DFT results

We ran HSE06 with spin–orbit coupling on K2PtAs2 (Cmcm) and found that its ni at 600 K is 7.1e+16 per cm³ and its ni at 900 K is 1.9e+18 per cm³.
When CdGa2SnAs4 (I-42m) is calculated with HSE06 with spin–orbit coupling, the ni at 300 K is 1.4e+13 per cm³, the ni at 600 K is 1.6e+16 per cm³ and the ni at 900 K is 2.3e+17 per cm³.
When ordered Hg0.2Cd0.8S (R3m) is calculated with HSE06 with spin–orbit coupling, the ni at 900 K is 2.4e+15 per cm³.
When TaRhGe (Pnma) is calculated with HSE06 with spin–orbit coupling, the ni at 300 K is 3.5e+20 per cm³, the ni at 600 K is 4.4e+20 per cm³ and the ni at 900 K is 5.9e+20 per cm³.
We ran r²SCAN with spin–orbit coupling on SmPdAs (P6_3mc) (remark: The undoped crystal's own electrons and holes change the coefficient by 10 μV/K or more up to 10²⁰ per cm³ at 300 K, up to 10²⁰ at 600 K and up to 10²¹ at 900 K, and the second set's often at heavier doping and lower temperature too. Those values, of which some even have their sign reversed, hang on the overlap, and on giving electrons and holes the same relaxation time. r2SCAN can close a real gap. In the DFT code and without spin-orbit coupling, HSE06 gives these bands no gap) and found that its ni at 300 K is 4.3e+20 per cm³, its ni at 600 K is 5.3e+20 per cm³ and its ni at 900 K is 6.6e+20 per cm³.
We ran r²SCAN with spin–orbit coupling on Sb2OTe2 (C2/m) (remark: The undoped crystal's own electrons and holes change the coefficient by 10 μV/K or more up to 10¹⁹ per cm³ at 300 K, up to 10²⁰ at 600 K and up to 10²⁰ at 900 K, and the second set's often at heavier doping and lower temperature too. Those values, of which some even have their sign reversed, hang on the gap, and on giving electrons and holes the same relaxation time. r2SCAN usually makes a gap too narrow. HSE06 gives these bands a gap of 0.35 eV) and found that its ni at 300 K is 1.4e+18 per cm³, its ni at 600 K is 2.3e+19 per cm³ and its ni at 900 K is 7.1e+19 per cm³.
When CaGe2 (P-3m1) is calculated with r²SCAN with spin–orbit coupling (remark: The undoped crystal's own electrons and holes change the coefficient by 10 μV/K or more up to 10²⁰ per cm³ at 300 K, up to 10²⁰ at 600 K and up to 10²⁰ at 900 K, and the second set's often at heavier doping and lower temperature too. Those values, of which some even have their sign reversed, hang on the overlap, and on giving electrons and holes the same relaxation time. r2SCAN can close a real gap. HSE06 gives these bands no gap), the ni at 300 K is 3.3e+20 per cm³, the ni at 600 K is 3.5e+20 per cm³ and the ni at 900 K is 4e+20 per cm³.
We ran r²SCAN with spin–orbit coupling on MgCd2ZnTe4 (I-4) and found that its ni at 900 K is 1.6e+15 per cm³.
We ran r²SCAN with spin–orbit coupling on CsGa3 (I-4m2) (remark: The undoped crystal's own electrons and holes change the coefficient by 10 μV/K or more up to 10¹⁹ per cm³ at 600 K and up to 10²⁰ at 900 K, and the second set's often at heavier doping and lower temperature too. Those values hang on the gap, and on giving electrons and holes the same relaxation time. r2SCAN usually makes a gap too narrow. HSE06 gives these bands a gap of 0.43 eV) and found that its ni at 300 K is 6.1e+16 per cm³, its ni at 600 K is 4.3e+18 per cm³ and its ni at 900 K is 2.5e+19 per cm³.
When ScTaIr2Sb2 (Pmn2_1) is calculated with r²SCAN with spin–orbit coupling (remark: The undoped crystal's own electrons and holes change the coefficient by 10 μV/K or more up to 10¹⁹ per cm³ at 900 K, and the second set's often at heavier doping and lower temperature too. Those values hang on the gap, and on giving electrons and holes the same relaxation time. HSE06 gives these bands a gap of 1.12 eV), the ni at 600 K is 5.1e+16 per cm³ and the ni at 900 K is 1.1e+18 per cm³.
When Al2Te5 (C2/m) is calculated with r²SCAN with spin–orbit coupling (remark: The undoped crystal's own electrons and holes change the coefficient by 10 μV/K or more up to 10¹⁸ per cm³ at 900 K, and the second set's often at heavier doping and lower temperature too. Those values hang on the gap, and on giving electrons and holes the same relaxation time. r2SCAN usually makes a gap too narrow. HSE06 gives these bands a gap of 1.38 eV), the ni at 600 K is 1.2e+15 per cm³ and the ni at 900 K is 1.1e+17 per cm³.
We ran r²SCAN with spin–orbit coupling on ZnSnSbAs (Cc) (remark: The undoped crystal's own electrons and holes change the coefficient by 10 μV/K or more up to 10¹⁸ per cm³ at 300 K, up to 10¹⁹ at 600 K and up to 10¹⁹ at 900 K, and the second set's often at heavier doping and lower temperature too. Those values, of which some even have their sign reversed, hang on the gap, and on giving electrons and holes the same relaxation time. r2SCAN usually makes a gap too narrow. HSE06 gives these bands a gap of 0.45 eV) and found that its ni at 300 K is 7.6e+16 per cm³, its ni at 600 K is 8.7e+17 per cm³ and its ni at 900 K is 4.4e+18 per cm³.
We ran r²SCAN with spin–orbit coupling on InGaTe3 (Cc) (remark: The undoped crystal's own electrons and holes change the coefficient by 10 μV/K or more up to 10¹⁸ per cm³ at 900 K, and the second set's often at heavier doping and lower temperature too. Those values hang on the gap, and on giving electrons and holes the same relaxation time. r2SCAN usually makes a gap too narrow. HSE06 gives these bands a gap of 1.18 eV) and found that its ni at 600 K is 1.3e+16 per cm³ and its ni at 900 K is 4.5e+17 per cm³.
When Ba5ZrN4F2 (Amm2) is calculated with HSE06 with spin–orbit coupling, the ni at 900 K is 1.5e+15 per cm³.
When CrVO4-type TlPO4 is calculated with r²SCAN with spin–orbit coupling, the ni at 900 K is 1.1e+16 per cm³.
When HgCdSeS (R3m) is calculated with HSE06 with spin–orbit coupling, the ni at 300 K is 2.5e+13 per cm³, the ni at 600 K is 2.8e+16 per cm³ and the ni at 900 K is 4.1e+17 per cm³.
When Zn2Sn2AsP3 (C2) is calculated with HSE06 with spin–orbit coupling, the ni at 900 K is 4e+15 per cm³.
When Ge3Se2S (C2/m) is calculated with r²SCAN with spin–orbit coupling (remark: The undoped crystal's own electrons and holes change the coefficient by 10 μV/K or more up to 10¹⁸ per cm³ at 300 K, up to 10¹⁹ at 600 K and up to 10¹⁹ at 900 K, and the second set's often at heavier doping and lower temperature too. Those values hang on the gap, and on giving electrons and holes the same relaxation time. r2SCAN can close a real gap. HSE06 gives these bands a gap of 0.15 eV), the ni at 300 K is 9.8e+17 per cm³, the ni at 600 K is 5.3e+18 per cm³ and the ni at 900 K is 1.6e+19 per cm³.
We ran HSE06 with spin–orbit coupling on CuGeSiP3 (Cm) and found that its ni at 300 K is 1.5e+16 per cm³, its ni at 600 K is 1.7e+18 per cm³ and its ni at 900 K is 1.1e+19 per cm³.
We ran r²SCAN with spin–orbit coupling on ScRhTe (F-43m) (remark: The undoped crystal's own electrons and holes change the coefficient by 10 μV/K or more up to 10¹⁹ per cm³ at 900 K, and the second set's often at heavier doping and lower temperature too. Those values hang on the gap, and on giving electrons and holes the same relaxation time. r2SCAN usually makes a gap too narrow. HSE06 gives these bands a gap of 0.91 eV) and found that its ni at 600 K is 5.2e+16 per cm³ and its ni at 900 K is 1.4e+18 per cm³.
We ran r²SCAN with spin–orbit coupling on Ag2GeS3 (Imm2) (remark: The undoped crystal's own electrons and holes change the coefficient by 10 μV/K or more up to 10¹⁹ per cm³ at 300 K, up to 10²⁰ at 600 K and up to 10²⁰ at 900 K, and the second set's often at heavier doping and lower temperature too. Those values, of which some even have their sign reversed, hang on the gap, and on giving electrons and holes the same relaxation time. r2SCAN usually makes a gap too narrow. HSE06 gives these bands a gap of 0.80 eV) and found that its ni at 300 K is 4.5e+17 per cm³, its ni at 600 K is 5.7e+18 per cm³ and its ni at 900 K is 2.1e+19 per cm³.
We ran r²SCAN with spin–orbit coupling on MoO3 (Cmcm) and found that its ni at 900 K is 4.3e+15 per cm³.
We ran r²SCAN with spin–orbit coupling on Cu2InAlSe4 (I-4) (remark: The undoped crystal's own electrons and holes change the coefficient by 10 μV/K or more up to 10¹⁸ per cm³ at 600 K and up to 10¹⁹ at 900 K, and the second set's often at heavier doping and lower temperature too. Those values, of which some even have their sign reversed, hang on the gap, and on giving electrons and holes the same relaxation time. r2SCAN usually makes a gap too narrow. HSE06 gives these bands a gap of 1.42 eV) and found that its ni at 600 K is 4.2e+16 per cm³ and its ni at 900 K is 7.8e+17 per cm³.
When NbFeSb half-Heusler is calculated with r²SCAN with spin–orbit coupling (remark: The undoped crystal's own electrons and holes change the coefficient by 10 μV/K or more up to 10¹⁸ per cm³ at 600 K and up to 10¹⁹ at 900 K, and the second set's often at heavier doping and lower temperature too. Those values, of which some even have their sign reversed, hang on the gap, and on giving electrons and holes the same relaxation time. HSE06 gives these bands a gap of 1.25 eV), the ni at 600 K is 1.3e+17 per cm³ and the ni at 900 K is 2.8e+18 per cm³.
We ran HSE06 with spin–orbit coupling on Al2GeS (I-42d) and found that its ni at 900 K is 2.8e+15 per cm³.
We ran HSE06 with spin–orbit coupling on Rb3OBr (Pm-3m) and found that its ni at 900 K is 7.3e+15 per cm³.
We ran r²SCAN with spin–orbit coupling on Y2Cl3 (C2/m) (remark: The undoped crystal's own electrons and holes change the coefficient by 10 μV/K or more up to 10¹⁸ per cm³ at 600 K and up to 10²⁰ at 900 K, and the second set's often at heavier doping and lower temperature too. Those values, of which some even have their sign reversed, hang on the gap, and on giving electrons and holes the same relaxation time. r2SCAN usually makes a gap too narrow. HSE06 gives these bands a gap of 1.22 eV) and found that its ni at 600 K is 2.1e+17 per cm³ and its ni at 900 K is 6e+18 per cm³.
We ran HSE06 with spin–orbit coupling on Li7Sn2 (Cmmm) and found that its ni at 300 K is 1.3e+21 per cm³, its ni at 600 K is 1.3e+21 per cm³ and its ni at 900 K is 1.4e+21 per cm³.
When tetragonal TlInTe2 is calculated with r²SCAN with spin–orbit coupling (remark: The undoped crystal's own electrons and holes change the coefficient by 10 μV/K or more up to 10¹⁸ per cm³ at 600 K and up to 10¹⁹ at 900 K, and the second set's often at heavier doping and lower temperature too. Those values hang on the gap, and on giving electrons and holes the same relaxation time. r2SCAN usually makes a gap too narrow. HSE06 gives these bands a gap of 0.84 eV), the ni at 300 K is 3.9e+13 per cm³, the ni at 600 K is 7e+16 per cm³ and the ni at 900 K is 1.2e+18 per cm³.
When BaCdSb2 (I4/mmm) is calculated with r²SCAN with spin–orbit coupling (remark: The undoped crystal's own electrons and holes change the coefficient by 10 μV/K or more up to 10²⁰ per cm³ at 300 K, up to 10²¹ at 600 K and up to 10²¹ at 900 K, and the second set's often at heavier doping and lower temperature too. Those values, of which some even have their sign reversed, hang on the overlap, and on giving electrons and holes the same relaxation time. r2SCAN can close a real gap), the ni at 300 K is 1.1e+20 per cm³, the ni at 600 K is 2e+20 per cm³ and the ni at 900 K is 2.9e+20 per cm³.
When PbSn3Te4 (Cmmm) is calculated with r²SCAN with spin–orbit coupling (remark: The undoped crystal's own electrons and holes change the coefficient by 10 μV/K or more up to 10¹⁸ per cm³ at 300 K, up to 10¹⁹ at 600 K and up to 10²⁰ at 900 K, and the second set's often at heavier doping and lower temperature too. Those values hang on the gap, and on giving electrons and holes the same relaxation time. r2SCAN usually makes a gap too narrow. HSE06 gives these bands a gap of 0.05 eV), the ni at 300 K is 1.6e+18 per cm³, the ni at 600 K is 7.3e+18 per cm³ and the ni at 900 K is 2.2e+19 per cm³.
When SrCuInS3 (P21/m) is calculated with HSE06 with spin–orbit coupling, the ni at 900 K is 3e+15 per cm³.